When a B1 NaH(110) slab (thickness t = 10.2 Å) is calculated with r2SCAN, the z_max − z_min of the slab's atomic positions is 8.322 Å and the smallest interatomic separation is 2.287 Å. When a tetragonal Rb2CaH4(001) slab in I4/mmm (thickness t = 7.3 Å) is calculated with PBEsol, the z_max − z_min of the slab's atomic positions is 4.564 Å and the smallest interatomic separation is 2.220 Å. When a trigonal Te(0001) slab (thickness t = 18.0 Å) is calculated with PBEsol, the z_max − z_min of the slab's atomic positions is 15.35 Å. When a rhombohedral NaFeO2(11-20) slab in R-3m (thickness t = 7.1 Å) is calculated with LDA, the z_max − z_min of the slab's atomic positions is 6.288 Å. When the (001) surface of NiH in Fm-3m (5.6 Å film) is calculated with PBE, the z_max − z_min of the slab's atomic positions is 4.031 Å and the smallest interatomic separation is 1.782 Å. We ran PBEsol on a rhombohedral Na2HCl(11-20) slab in R-3m (thickness t = 5.6 Å) and found that its z_max − z_min of the slab's atomic positions is 4.089 Å and its smallest interatomic separation is 2.341 Å. When a cubic SrCaOsH6(110) slab in F-43m (thickness t = 7.8 Å) is calculated with r2SCAN, the z_max − z_min of the slab's atomic positions is 7.493 Å and the smallest interatomic separation is 1.713 Å. We ran PBEsol on a trigonal BaAlSiH(11-20) slab in P3m1 (thickness t = 8.6 Å) and found that its z_max − z_min of the slab's atomic positions is 8.913 Å and its smallest interatomic separation is 1.670 Å.